compound  symmetry  method  remark  energy of mixing from ScAsS4 and AlAsS4 in the I-4 structure [meV/atom]
Al3ScAs4S16  I-4, tetragonal  r²SCAN  doubtful: the cell and its end members may not have kept one structure  3.886